Calculated properties

compound, space group, functional, result, measured
Nb2Mo3, #166, HSE, elastic constant C33 295.5 GPa; elastic constant C44 119.3 GPa; Poisson's ratio (Hill average) 0.327; longitudinal speed of sound in a polycrystal 6.187 km/s; transverse speed of sound in a polycrystal 3.138 km/s; elastic Debye temperature 413.0 K, "Nb0.4Mo0.6 (alloy, bcc, Im-3m): Debye temperature = 429 K (calorimetric)"
AlAg2InO4, #164, GGA-PBEsol, elastic constant C33 405.3 GPa; elastic constant C44 13.83 GPa; Poisson's ratio (Hill average) 0.371, -